Relaxed structures from a DFT study of these cases, among others:
- the reaction HCl(g) → HCl(surface, split or whole) on hydroxylated bixbyite Y2O3(111), with 3.1 bridging OH per nm², after adsorbing 0.5 HCl per nm²
- the removal of one surface atom as H2O(g) on hydroxylated bixbyite Y2O3(111), with 3.1 bridging OH per nm², after adsorbing 0.5 HCl per nm²
- the reaction HCl(g) → HCl(surface, split or whole) on hydroxylated bixbyite Y2O3(111), with 3.1 bridging OH per nm², after adsorbing 1.0 HCl per nm²
- the removal of one surface atom as H2O(g) on hydroxylated bixbyite Y2O3(111), with 3.1 bridging OH per nm², after adsorbing 1.0 HCl per nm²
- the reaction HCl(g) → HCl(surface, split or whole) on hydroxylated bixbyite Y2O3(111), with 3.1 bridging OH per nm², after adsorbing 2.1 HCl per nm²
- the removal of one surface atom as YCl3(g) on hydroxylated bixbyite Y2O3(111), with 3.1 bridging OH per nm², after adsorbing 2.1 HCl per nm²
- the removal of one surface atom as H2O(g) on hydroxylated bixbyite Y2O3(111), with 3.1 bridging OH per nm², after adsorbing 2.1 HCl per nm²
- the reaction HCl(g) → HCl(surface, split or whole) on hydroxylated bixbyite Y2O3(111), with 3.1 bridging OH per nm², after adsorbing 3.1 HCl per nm²

They can include metastable forms and reference structures, such as a clean host or a free molecule. Learned potentials proposed many of the starting structures, and made any amorphous part.

The surface at one coverage (ClH13O78Y48), relaxed in r2SCAN+rVV10 with the first 49 atoms held:
140
Lattice="14.9658 0 0 -7.4829 12.9608 0 0 0 30" pbc="T T F"
H -1.825 3.313 2.002
H 5.525 9.718 2.001
H -3.696 12.884 2
H 0.259 6.599 2.153
H -1.896 9.438 2.152
H 1.63 9.884 2.155
O -1.912 3.443 2.949
O 5.454 9.577 2.948
O -3.539 12.894 2.947
O 0.044 6.606 3.089
O -1.782 9.615 3.089
O 1.737 9.692 3.09
O 3.625 6.319 3.573
O -3.821 6.657 3.573
O 0.195 12.936 3.573
O 10.947 0.073 3.771
O 9.253 3.141 3.771
O 2.074 3.438 3.77
O 5.58 3.372 3.772
O 7.615 6.438 3.772
O 9.425 9.44 3.77
Y -1.958 5.545 4.085
Y 3.656 8.487 4.086
Y -1.699 11.879 4.085
Y 3.739 2.058 4.239
Y 7.326 2.067 4.162
Y 11.31 2.204 4.24
Y 9.509 5.306 4.162
Y 5.612 5.577 4.162
Y 7.398 8.688 4.24
Y 1.765 5.472 4.426
Y -0.001 8.637 4.361
Y -3.624 8.691 4.426
Y 1.857 11.748 4.427
Y 0.221 2.395 4.503
Y -5.519 11.567 4.505
Y 5.295 11.95 4.504
O 1.839 0.818 4.775
O 13.335 1.179 4.775
O 7.274 10.954 4.776
O 5.481 0.798 5.087
O 11.531 4.343 5.086
O -0.263 4.528 5.118
O 5.435 7.81 5.087
O 3.69 10.464 5.118
O -3.429 10.92 5.118
O -1.657 7.545 5.301
O 1.773 7.75 5.301
O -0.12 10.617 5.302
O 7.573 2.32 6.304
O 5.703 5.239 6.306
O 9.167 5.392 6.307
O 11.031 1.931 6.477
O 3.643 2.437 6.471
O 7.772 8.583 6.478
O 2.05 5.167 6.642
O -4.043 8.592 6.642
O 1.996 12.156 6.641
O 0.236 2.17 6.745
O -5.731 11.666 6.736
O 5.496 12.076 6.739
Y 2.107 0.934 7.111
Y 13.1 1.348 7.109
Y 7.256 10.675 7.104
Y 5.614 1.34 7.184
Y 10.998 4.177 7.192
Y 5.842 7.413 7.182
Y -3.725 10.771 7.346
Y 3.707 10.802 7.341
Y 7.477 4.309 7.36
Y 0.005 4.362 7.353
Y 9.129 1.22 7.485
Y 3.968 4.421 7.474
Y 1.905 7.314 7.519
Y 9.33 7.29 7.469
Y -2.106 7.673 7.539
Y 0.209 10.952 7.517
O -0.184 6.555 7.933
O 1.949 9.536 7.93
O -1.742 9.874 7.936
O 12.944 3.474 8.027
O 5.479 9.456 8.012
O -3.439 12.956 7.995
O 7.192 0.092 8.17
O 11.28 6.171 8.206
O 3.979 6.686 8.2
O 5.776 3.227 8.395
O 9.271 3.392 8.392
O 7.38 6.324 8.396
O 13.136 0.845 9.338
O 1.685 1.061 9.307
O 7.591 10.967 9.363
O 9.539 0.834 9.587
O 0.227 4.269 9.572
O 3.4 4.253 9.568
O 9.43 7.849 9.581
O -4.033 10.614 9.559
O 3.745 11.06 9.59
O 1.762 7.464 9.794
O -1.927 7.719 9.808
O 0.202 10.726 9.759
Y 5.703 9.957 10.15
Y -1.669 3.028 10.238
Y -0.112 6.403 10.22
Y 2.027 9.689 10.223
Y -1.897 9.968 10.22
Y -3.866 12.879 10.206
Y 0.011 0.101 10.367
Y 3.619 6.278 10.379
Y 11.119 6.659 10.391
Y 0.068 12.923 10.409
Y 9.355 3.051 10.538
Y 5.416 3.29 10.547
Y 7.604 6.564 10.542
Y 11.301 0.14 10.59
Y 1.837 3.026 10.613
Y 9.164 9.75 10.584
O 7.34 2.205 10.913
O 9.376 5.277 10.928
O 5.674 5.484 10.937
O -1.939 12.125 10.857
O 3.78 1.949 11.089
O 11.359 2.33 11.098
O 7.215 8.667 11.09
O -2.079 5.206 11.186
O 4.043 8.553 11.157
O -0.047 2.04 11.333
O 5.726 11.892 11.558
O -5.695 11.968 11.565
O 1.889 5.243 11.678
O -4.013 8.649 11.722
O 1.981 11.958 11.674
H -2.228 4.985 12.112
H 4.39 8.47 12.052
Cl 0.017 8.656 12.149
H 5.867 11.762 12.499
H -5.569 12.199 12.489
H 1.777 5.437 12.613
H -3.737 8.678 12.641
H 1.835 11.758 12.603

The surface at one coverage (Cl2H14O78Y48), relaxed in r2SCAN+rVV10 with the first 49 atoms held:
142
Lattice="14.9658 0 0 -7.4829 12.9608 0 0 0 30" pbc="T T F"
H -1.825 3.313 2.002
H 5.525 9.718 2.001
H -3.696 12.884 2
H 0.259 6.599 2.153
H -1.896 9.438 2.152
H 1.63 9.884 2.155
O -1.912 3.443 2.949
O 5.454 9.577 2.948
O -3.539 12.894 2.947
O 0.044 6.606 3.089
O -1.782 9.615 3.089
O 1.737 9.692 3.09
O 3.625 6.319 3.573
O -3.821 6.657 3.573
O 0.195 12.936 3.573
O 10.947 0.073 3.771
O 9.253 3.141 3.771
O 2.074 3.438 3.77
O 5.58 3.372 3.772
O 7.615 6.438 3.772
O 9.425 9.44 3.77
Y -1.958 5.545 4.085
Y 3.656 8.487 4.086
Y -1.699 11.879 4.085
Y 3.739 2.058 4.239
Y 7.326 2.067 4.162
Y 11.31 2.204 4.24
Y 9.509 5.306 4.162
Y 5.612 5.577 4.162
Y 7.398 8.688 4.24
Y 1.765 5.472 4.426
Y -0.001 8.637 4.361
Y -3.624 8.691 4.426
Y 1.857 11.748 4.427
Y 0.221 2.395 4.503
Y -5.519 11.567 4.505
Y 5.295 11.95 4.504
O 1.839 0.818 4.775
O 13.335 1.179 4.775
O 7.274 10.954 4.776
O 5.481 0.798 5.087
O 11.531 4.343 5.086
O -0.263 4.528 5.118
O 5.435 7.81 5.087
O 3.69 10.464 5.118
O -3.429 10.92 5.118
O -1.657 7.545 5.301
O 1.773 7.75 5.301
O -0.12 10.617 5.302
O 7.574 2.328 6.341
O 9.154 5.405 6.348
O 5.697 5.233 6.359
O 11.051 1.921 6.467
O 3.615 2.433 6.467
O 7.777 8.607 6.455
O 2.065 5.155 6.643
O -4.033 8.608 6.639
O 1.989 12.162 6.637
O 0.231 2.147 6.732
O 5.495 12.085 6.745
O -5.729 11.663 6.75
Y 2.101 0.937 7.099
Y 13.101 1.341 7.115
Y 7.253 10.658 7.103
Y 5.615 1.3 7.18
Y 10.994 4.213 7.182
Y 5.82 7.422 7.176
Y 0.032 4.345 7.313
Y -3.698 10.767 7.332
Y 3.697 10.803 7.31
Y 9.15 1.245 7.468
Y 3.982 4.419 7.519
Y 1.877 7.305 7.508
Y 9.338 7.321 7.49
Y -2.092 7.656 7.515
Y 0.214 10.936 7.525
Y 7.452 4.33 7.618
O -0.196 6.487 7.915
O 1.951 9.537 7.934
O -1.718 9.858 7.914
O -2.001 3.486 8
O 5.44 9.468 7.979
O -3.466 12.944 8.019
O 7.222 0.08 8.221
O 11.302 6.194 8.196
O 3.941 6.694 8.216
O 5.652 3.099 8.363
O 9.367 3.344 8.372
O 7.391 6.516 8.384
O 1.651 1.131 9.338
O 13.136 0.906 9.413
O 7.566 10.86 9.367
O 0.347 4.117 9.519
O 3.763 11.151 9.542
O 9.595 0.907 9.639
O -3.914 10.598 9.556
O 3.593 4.345 9.724
O 9.46 7.819 9.671
O 1.67 7.463 9.765
O -1.838 7.748 9.768
O 0.167 10.714 9.786
O 7.356 4.388 9.939
Y -1.6 3.178 10.138
Y 5.549 9.897 10.123
Y -0.173 6.3 10.238
Y 2.073 9.643 10.234
Y -1.868 9.848 10.228
Y -4.01 12.877 10.215
Y 3.476 6.504 10.416
Y -3.653 6.58 10.437
Y -7.388 12.884 10.37
Y 0.241 12.875 10.401
Y 5.572 3.207 10.533
Y 9.086 3.157 10.508
Y 7.895 6.402 10.507
Y 11.355 0.103 10.566
Y 2.028 3.09 10.595
Y -5.647 9.847 10.622
O -1.997 5.15 10.885
O 4.004 8.596 10.866
O 3.841 1.893 11.076
O 7.298 1.919 11.118
O 9.658 5.269 11.106
O -1.935 12.107 11.164
O 11.36 2.395 11.332
O 7.254 8.631 11.336
O -5.683 11.951 11.331
O 0.016 2.043 11.55
O 1.752 5.278 11.648
O 5.729 11.874 11.563
O -3.769 8.742 11.679
O 2.075 11.897 11.665
H 11.457 2.939 12.121
Cl 5.575 5.671 12.125
H -2.022 12.455 12.059
H 6.819 8.467 12.181
Cl 0.031 8.651 12.176
H -0.139 2.052 12.498
H 5.842 11.652 12.491
H 1.681 5.496 12.581
H -3.519 8.743 12.608
H 1.923 11.684 12.589

The surface at one coverage (Cl2H14O78Y48), relaxed in r2SCAN+rVV10 with the first 49 atoms held:
142
Lattice="14.9658 0 0 -7.4829 12.9608 0 0 0 30" pbc="T T F"
H -1.825 3.313 2.002
H 5.525 9.718 2.001
H -3.696 12.884 2
H 0.259 6.599 2.153
H -1.896 9.438 2.152
H 1.63 9.884 2.155
O -1.912 3.443 2.949
O 5.454 9.577 2.948
O -3.539 12.894 2.947
O 0.044 6.606 3.089
O -1.782 9.615 3.089
O 1.737 9.692 3.09
O 3.625 6.319 3.573
O -3.821 6.657 3.573
O 0.195 12.936 3.573
O 10.947 0.073 3.771
O 9.253 3.141 3.771
O 2.074 3.438 3.77
O 5.58 3.372 3.772
O 7.615 6.438 3.772
O 9.425 9.44 3.77
Y -1.958 5.545 4.085
Y 3.656 8.487 4.086
Y -1.699 11.879 4.085
Y 3.739 2.058 4.239
Y 7.326 2.067 4.162
Y 11.31 2.204 4.24
Y 9.509 5.306 4.162
Y 5.612 5.577 4.162
Y 7.398 8.688 4.24
Y 1.765 5.472 4.426
Y -0.001 8.637 4.361
Y -3.624 8.691 4.426
Y 1.857 11.748 4.427
Y 0.221 2.395 4.503
Y -5.519 11.567 4.505
Y 5.295 11.95 4.504
O 1.839 0.818 4.775
O 13.335 1.179 4.775
O 7.274 10.954 4.776
O 5.481 0.798 5.087
O 11.531 4.343 5.086
O -0.263 4.528 5.118
O 5.435 7.81 5.087
O 3.69 10.464 5.118
O -3.429 10.92 5.118
O -1.657 7.545 5.301
O 1.773 7.75 5.301
O -0.12 10.617 5.302
O 7.558 2.283 6.294
O 5.667 5.254 6.295
O 9.155 5.396 6.313
O 11.027 1.912 6.503
O 3.646 2.432 6.473
O 7.772 8.584 6.477
O 2.079 5.179 6.623
O -4.057 8.627 6.637
O 0.277 2.15 6.724
O -5.723 11.675 6.734
O 1.977 12.138 6.66
O 5.486 12.07 6.758
Y 2.097 0.935 7.092
Y 13.109 1.35 7.088
Y 7.254 10.663 7.105
Y 5.623 1.347 7.183
Y 5.843 7.428 7.186
Y 10.993 4.144 7.317
Y 7.458 4.323 7.308
Y 0.05 4.358 7.309
Y -3.72 10.761 7.331
Y 3.694 10.767 7.333
Y 9.14 1.225 7.502
Y 3.973 4.425 7.463
Y 1.905 7.312 7.518
Y 9.338 7.294 7.481
Y -2.104 7.66 7.514
Y 0.181 10.938 7.538
O -1.895 3.47 7.829
O -0.165 6.538 7.944
O 1.889 9.525 7.935
O 4.04 0.015 8.02
O 11.286 6.224 8.049
O 5.48 9.461 8.016
O -1.758 9.843 7.961
O 7.212 0.104 8.235
O 3.978 6.686 8.216
O 9.095 3.343 8.349
O 5.757 3.232 8.38
O 7.377 6.334 8.39
O 1.63 1.087 9.35
O 7.661 10.951 9.325
O 13.073 1 9.394
O -3.995 10.667 9.549
O 0.206 4.202 9.572
O 3.386 4.243 9.565
O 3.669 10.978 9.566
O 9.663 0.9 9.665
O 11.28 4.054 9.736
O 9.531 7.738 9.654
O 1.766 7.451 9.806
O -1.969 7.63 9.818
O 0.117 10.737 9.81
Y -1.758 3.193 10.058
Y -4.012 12.909 10.145
Y -0.1 6.393 10.231
Y 1.969 9.659 10.236
Y 5.733 9.944 10.216
Y 11.144 6.212 10.262
Y -1.985 9.806 10.263
Y 7.713 0.009 10.395
Y 3.634 6.289 10.387
Y 7.366 12.915 10.369
Y 9.385 3.153 10.484
Y 5.448 3.286 10.528
Y 1.893 3.05 10.576
Y 7.584 6.58 10.554
Y 9.249 9.689 10.6
Y 3.915 12.834 10.634
O 7.332 2.165 10.888
O 5.651 5.467 10.932
O 3.795 1.921 11.076
O 9.202 5.27 11.086
O 7.291 8.679 11.104
O -1.955 12.179 11.125
O 4.018 8.542 11.184
O 5.745 11.831 11.314
O -1.808 5.253 11.394
O -0.048 2.035 11.542
O -5.725 11.982 11.526
O 1.909 5.202 11.678
O 1.994 11.84 11.661
O -3.774 9.154 11.771
H 4.277 8.529 12.113
H -2.079 12.42 12.051
Cl 0.006 8.611 12.167
Cl 11.454 2.133 12.262
H -1.843 5.118 12.344
H -0.397 2.038 12.439
H -5.636 12.12 12.473
H 1.773 5.414 12.606
H 1.883 11.701 12.606
H -3.579 8.873 12.668

The surface at one coverage (Cl4H16O78Y48), relaxed in r2SCAN+rVV10 with the first 49 atoms held:
146
Lattice="14.9658 0 0 -7.4829 12.9608 0 0 0 30" pbc="T T F"
H -1.825 3.313 2.002
H 5.525 9.718 2.001
H -3.696 12.884 2
H 0.259 6.599 2.153
H -1.896 9.438 2.152
H 1.63 9.884 2.155
O -1.912 3.443 2.949
O 5.454 9.577 2.948
O -3.539 12.894 2.947
O 0.044 6.606 3.089
O -1.782 9.615 3.089
O 1.737 9.692 3.09
O 3.625 6.319 3.573
O -3.821 6.657 3.573
O 0.195 12.936 3.573
O 10.947 0.073 3.771
O 9.253 3.141 3.771
O 2.074 3.438 3.77
O 5.58 3.372 3.772
O 7.615 6.438 3.772
O 9.425 9.44 3.77
Y -1.958 5.545 4.085
Y 3.656 8.487 4.086
Y -1.699 11.879 4.085
Y 3.739 2.058 4.239
Y 7.326 2.067 4.162
Y 11.31 2.204 4.24
Y 9.509 5.306 4.162
Y 5.612 5.577 4.162
Y 7.398 8.688 4.24
Y 1.765 5.472 4.426
Y -0.001 8.637 4.361
Y -3.624 8.691 4.426
Y 1.857 11.748 4.427
Y 0.221 2.395 4.503
Y -5.519 11.567 4.505
Y 5.295 11.95 4.504
O 1.839 0.818 4.775
O 13.335 1.179 4.775
O 7.274 10.954 4.776
O 5.481 0.798 5.087
O 11.531 4.343 5.086
O -0.263 4.528 5.118
O 5.435 7.81 5.087
O 3.69 10.464 5.118
O -3.429 10.92 5.118
O -1.657 7.545 5.301
O 1.773 7.75 5.301
O -0.12 10.617 5.302
O 7.549 2.302 6.327
O 5.669 5.274 6.332
O 9.146 5.406 6.338
O 11.061 1.909 6.473
O 3.607 2.434 6.48
O 7.768 8.604 6.457
O 2.074 5.185 6.639
O -4.054 8.62 6.618
O 2.023 12.117 6.628
O 0.259 2.156 6.737
O -5.745 11.648 6.723
O 5.486 12.081 6.761
Y 2.097 0.927 7.081
Y 13.101 1.357 7.09
Y 7.249 10.669 7.087
Y 5.825 7.445 7.176
Y 5.628 1.293 7.279
Y 11 4.186 7.283
Y 0.037 4.358 7.296
Y -3.727 10.754 7.316
Y 3.695 10.776 7.321
Y 9.151 1.218 7.445
Y 9.338 7.299 7.434
Y 3.985 4.408 7.473
Y 1.902 7.321 7.495
Y -2.083 7.655 7.469
Y 0.19 10.914 7.496
Y 7.457 4.335 7.56
O -1.918 3.496 7.87
O -0.142 6.537 7.923
O -1.757 9.816 7.949
O -3.529 12.896 7.9
O 1.891 9.53 7.956
O 5.469 9.477 8.022
O 7.319 0.019 8.091
O 11.315 6.265 8.056
O 5.676 3.24 8.286
O 9.246 3.285 8.258
O 3.964 6.667 8.278
O 7.369 6.499 8.377
O 7.678 10.97 9.323
O 13.054 1.04 9.405
O 1.766 1.172 9.412
O 0.203 4.205 9.562
O 9.521 7.672 9.65
O -3.923 10.692 9.598
O 3.65 11.023 9.551
O 9.518 0.976 9.715
O 3.546 4.206 9.733
O 11.213 4.199 9.838
O 1.75 7.483 9.788
O -1.891 7.614 9.771
O 0.039 10.762 9.824
O 5.573 1.016 9.878
O 7.451 4.327 10.024
Y -1.829 3.235 10.07
Y -3.842 12.953 10.097
Y -0.081 6.385 10.23
Y -1.964 9.729 10.244
Y 1.95 9.729 10.247
Y 5.728 9.966 10.197
Y -3.68 6.397 10.304
Y 0.052 12.959 10.318
Y 5.61 3.111 10.431
Y 9.328 3.22 10.415
Y 3.474 6.359 10.39
Y 7.385 12.936 10.375
Y 7.732 6.55 10.497
Y 1.819 3.12 10.591
Y 9.24 9.7 10.562
Y 3.858 12.87 10.627
O 7.291 8.65 11.025
O 3.997 8.558 11.142
O 5.735 11.875 11.276
O -1.755 5.293 11.419
O -0.076 2.075 11.535
O -5.714 11.95 11.504
O 3.576 2.022 11.611
O 7.549 2.021 11.613
O 1.737 5.3 11.63
O 9.49 5.53 11.629
O -3.817 8.687 11.616
O 2 11.771 11.63
Cl 5.486 5.639 12.112
Cl 0.032 8.55 12.144
H 4.282 8.493 12.062
Cl -2.074 11.833 12.111
Cl 11.442 2.167 12.26
H -0.445 2.057 12.423
H -1.779 5.165 12.369
H -5.552 12.093 12.441
H 3.763 1.717 12.503
H -3.558 8.769 12.538
H 7.578 1.928 12.568
H 1.671 5.54 12.559
H 9.527 5.526 12.588
H 1.8 11.67 12.564

The surface at one coverage (Cl4H16O78Y48), relaxed in r2SCAN+rVV10 with the first 49 atoms held:
146
Lattice="14.9658 0 0 -7.4829 12.9608 0 0 0 30" pbc="T T F"
H -1.825 3.313 2.002
H 5.525 9.718 2.001
H -3.696 12.884 2
H 0.259 6.599 2.153
H -1.896 9.438 2.152
H 1.63 9.884 2.155
O -1.912 3.443 2.949
O 5.454 9.577 2.948
O -3.539 12.894 2.947
O 0.044 6.606 3.089
O -1.782 9.615 3.089
O 1.737 9.692 3.09
O 3.625 6.319 3.573
O -3.821 6.657 3.573
O 0.195 12.936 3.573
O 10.947 0.073 3.771
O 9.253 3.141 3.771
O 2.074 3.438 3.77
O 5.58 3.372 3.772
O 7.615 6.438 3.772
O 9.425 9.44 3.77
Y -1.958 5.545 4.085
Y 3.656 8.487 4.086
Y -1.699 11.879 4.085
Y 3.739 2.058 4.239
Y 7.326 2.067 4.162
Y 11.31 2.204 4.24
Y 9.509 5.306 4.162
Y 5.612 5.577 4.162
Y 7.398 8.688 4.24
Y 1.765 5.472 4.426
Y -0.001 8.637 4.361
Y -3.624 8.691 4.426
Y 1.857 11.748 4.427
Y 0.221 2.395 4.503
Y -5.519 11.567 4.505
Y 5.295 11.95 4.504
O 1.839 0.818 4.775
O 13.335 1.179 4.775
O 7.274 10.954 4.776
O 5.481 0.798 5.087
O 11.531 4.343 5.086
O -0.263 4.528 5.118
O 5.435 7.81 5.087
O 3.69 10.464 5.118
O -3.429 10.92 5.118
O -1.657 7.545 5.301
O 1.773 7.75 5.301
O -0.12 10.617 5.302
O 7.551 2.291 6.337
O 5.671 5.277 6.321
O 9.149 5.409 6.335
O 11.056 1.898 6.477
O 3.609 2.428 6.487
O 7.765 8.601 6.463
O 2.066 5.185 6.636
O -4.059 8.615 6.614
O 2.015 12.121 6.637
O 0.269 2.155 6.747
O -5.748 11.657 6.728
O 5.49 12.078 6.759
Y 2.105 0.925 7.1
Y 13.1 1.353 7.091
Y 7.247 10.667 7.09
Y 5.826 7.44 7.174
Y 5.621 1.318 7.288
Y 11.01 4.189 7.276
Y 0.031 4.365 7.29
Y -3.733 10.745 7.31
Y 3.697 10.776 7.32
Y 9.335 7.299 7.446
Y 9.142 1.21 7.475
Y 7.479 4.327 7.541
Y 3.98 4.417 7.457
Y 1.902 7.323 7.502
Y -2.086 7.661 7.474
Y 0.193 10.91 7.492
O -1.916 3.492 7.866
O -0.144 6.542 7.926
O 1.903 9.526 7.94
O -1.762 9.823 7.946
O -3.504 12.884 7.922
O 5.464 9.47 8.024
O 7.28 0.013 8.112
O 11.312 6.27 8.058
O 9.274 3.28 8.249
O 5.678 3.29 8.269
O 3.965 6.656 8.276
O 7.358 6.472 8.38
O 7.66 10.961 9.332
O 13.049 1.033 9.4
O 1.801 1.172 9.452
O 3.654 11.031 9.545
O 0.189 4.219 9.558
O -3.971 10.651 9.565
O 3.523 4.18 9.73
O 9.5 7.66 9.658
O 9.46 0.984 9.769
O 11.226 4.213 9.832
O 1.753 7.49 9.794
O -1.897 7.617 9.777
O 0.066 10.745 9.79
O 5.549 1.143 9.927
O 7.506 4.267 10.027
Y -1.827 3.232 10.07
Y -3.783 12.879 10.111
Y -0.084 6.408 10.233
Y 1.958 9.723 10.242
Y -1.974 9.76 10.246
Y 5.721 9.964 10.201
Y -3.69 6.412 10.305
Y -0.047 12.899 10.326
Y 9.391 3.22 10.411
Y 5.598 3.262 10.414
Y 3.514 6.353 10.395
Y 7.385 12.927 10.383
Y 7.668 6.512 10.504
Y 1.764 3.139 10.567
Y 9.22 9.677 10.569
Y 3.841 12.864 10.641
O 7.264 8.63 11.047
O 3.974 8.571 11.174
O 5.728 11.874 11.284
O -1.751 5.298 11.423
O 5.505 5.71 11.413
O -2.027 11.779 11.406
O -0.107 2.083 11.512
O -5.699 11.925 11.504
O 1.757 5.312 11.632
O 9.475 5.549 11.634
O -3.813 8.725 11.629
O 2.014 11.723 11.637
H 4.221 8.599 12.105
Cl 11.498 2.179 12.242
Cl -0.001 8.594 12.162
Cl 3.568 1.993 12.271
Cl 7.533 2.019 12.273
H -0.444 2.065 12.412
H -1.786 5.148 12.37
H 5.532 5.811 12.37
H -2.077 11.932 12.354
H -5.573 12.155 12.43
H 9.531 5.44 12.586
H 1.645 5.494 12.569
H -3.587 8.705 12.563
H 1.819 11.689 12.577

The surface at one coverage (Cl6H18O78Y48), relaxed in r2SCAN+rVV10 with the first 49 atoms held:
150
Lattice="14.9658 0 0 -7.4829 12.9608 0 0 0 30" pbc="T T F"
H -1.825 3.313 2.002
H 5.525 9.718 2.001
H -3.696 12.884 2
H 0.259 6.599 2.153
H -1.896 9.438 2.152
H 1.63 9.884 2.155
O -1.912 3.443 2.949
O 5.454 9.577 2.948
O -3.539 12.894 2.947
O 0.044 6.606 3.089
O -1.782 9.615 3.089
O 1.737 9.692 3.09
O 3.625 6.319 3.573
O -3.821 6.657 3.573
O 0.195 12.936 3.573
O 10.947 0.073 3.771
O 9.253 3.141 3.771
O 2.074 3.438 3.77
O 5.58 3.372 3.772
O 7.615 6.438 3.772
O 9.425 9.44 3.77
Y -1.958 5.545 4.085
Y 3.656 8.487 4.086
Y -1.699 11.879 4.085
Y 3.739 2.058 4.239
Y 7.326 2.067 4.162
Y 11.31 2.204 4.24
Y 9.509 5.306 4.162
Y 5.612 5.577 4.162
Y 7.398 8.688 4.24
Y 1.765 5.472 4.426
Y -0.001 8.637 4.361
Y -3.624 8.691 4.426
Y 1.857 11.748 4.427
Y 0.221 2.395 4.503
Y -5.519 11.567 4.505
Y 5.295 11.95 4.504
O 1.839 0.818 4.775
O 13.335 1.179 4.775
O 7.274 10.954 4.776
O 5.481 0.798 5.087
O 11.531 4.343 5.086
O -0.263 4.528 5.118
O 5.435 7.81 5.087
O 3.69 10.464 5.118
O -3.429 10.92 5.118
O -1.657 7.545 5.301
O 1.773 7.75 5.301
O -0.12 10.617 5.302
O 7.551 2.305 6.319
O 5.676 5.273 6.316
O 9.177 5.424 6.333
O 11.062 1.912 6.476
O 3.611 2.422 6.48
O 7.764 8.614 6.461
O 2.054 5.161 6.624
O -4.045 8.619 6.616
O 2.024 12.131 6.63
O 0.259 2.149 6.744
O -5.754 11.652 6.74
O 5.482 12.088 6.756
Y 2.109 0.927 7.081
Y 13.098 1.356 7.086
Y 7.245 10.668 7.083
Y 5.809 7.424 7.197
Y 5.618 1.314 7.29
Y 11.005 4.203 7.291
Y 0.036 4.364 7.293
Y -3.73 10.738 7.317
Y 3.693 10.785 7.31
Y 9.14 1.23 7.437
Y 7.475 4.345 7.513
Y 3.982 4.411 7.453
Y 1.91 7.327 7.494
Y 9.336 7.324 7.46
Y -2.078 7.656 7.478
Y 0.19 10.931 7.484
O -1.92 3.481 7.89
O -0.118 6.54 7.933
O -1.749 9.821 7.934
O -3.519 12.876 7.907
O 5.453 9.488 7.98
O 1.907 9.555 7.956
O 7.301 0.035 8.1
O 11.291 6.289 8.092
O 3.907 6.61 8.184
O 5.695 3.28 8.264
O 9.256 3.292 8.256
O 7.415 6.476 8.316
O 13.051 0.974 9.437
O 1.765 1.189 9.415
O 7.527 10.962 9.371
O 0.201 4.218 9.561
O -3.927 10.653 9.597
O 3.755 11.002 9.602
O 9.525 0.977 9.694
O 3.563 4.196 9.736
O -1.859 7.6 9.741
O 9.425 7.731 9.717
O 1.831 7.522 9.818
O 0.068 10.779 9.77
O 5.534 1.104 9.85
O 11.222 4.208 9.854
O 7.475 4.369 9.99
Y -1.83 3.245 10.09
Y 5.704 9.903 10.12
Y -3.768 12.88 10.113
Y -0.045 6.419 10.241
O 5.529 7.539 10.224
Y -1.917 9.746 10.246
Y 0.017 0.028 10.302
Y -3.679 6.431 10.329
Y 1.903 9.764 10.251
Y -0.051 12.953 10.334
Y 5.658 3.175 10.425
Y 9.336 3.253 10.414
Y 3.57 6.342 10.372
Y 7.647 6.515 10.451
Y 1.793 3.182 10.585
Y 3.753 12.934 10.579
Y -5.52 9.714 10.81
H 5.569 7.68 11.186
O -1.738 5.302 11.406
O -1.996 11.801 11.407
O -5.665 12.076 11.402
O -0.094 2.086 11.499
O 7.372 8.807 11.474
O 5.765 11.904 11.502
O 7.56 2.035 11.571
O 1.741 5.314 11.612
O 9.459 5.532 11.611
O -3.612 8.61 11.561
O 1.92 11.872 11.593
Cl -0.021 8.635 12.103
Cl 3.764 8.92 12.134
Cl 3.617 1.956 12.212
Cl 11.435 2.138 12.249
Cl 5.465 5.342 12.274
H -0.359 2.056 12.423
H -1.734 5.221 12.363
H 7.501 8.989 12.418
H 5.834 11.684 12.436
H -2.126 11.816 12.36
H -5.596 11.958 12.361
H 7.534 2.043 12.532
H -3.655 8.708 12.52
H 1.859 11.642 12.525
H 1.781 5.513 12.552
H 9.468 5.553 12.572
Cl -5.608 9.909 13.536
